{"compound": "monoclinic CoPd4Pt", "space_group": "C2/m", "method": "DFT (r2SCAN)", "Fermi-level density of states g(E_F) in the presence of SOC [per eV per atom]": 0.84}
{"compound": "tetragonal Ca2PtAu3Al4", "space_group": "P-4m2", "method": "DFT (r2SCAN)", "average Bader volume of Ca [Å^3]": 14.1, "average Bader volume of Pt [Å^3]": 29.9, "average Bader volume of Au [Å^3]": 34.7, "average Bader volume of Al [Å^3]": 8.8}
{"compound": "monoclinic KZnInP2", "space_group": "C2/m", "method": "r2SCAN+rVV10 shifted to the HSE06 gap", "n at 589 nm along the indicatrix axis 4° from the crystallographic c axis": 3.07, "n_b(589 nm)": 3.12, "refractive index n for 589 nm light polarised nearly normal to the b–c plane": 3.50}
{"compound": "BaSrSiSe4", "space_group": "P21/m", "method": "hybrid DFT (HSE06)", "computed direct gap E_g^dir [eV]": 3.33, "computed band gap with SOC [eV]": 3.12}